| crystal | space group | functional | atomic volume [Å³ per atom] |
|---|---|---|---|
| rhombohedral Zn2PBr | No. 160 | PET-OMAD-S+D3(BJ) (machine-learned potential) | 22.0 |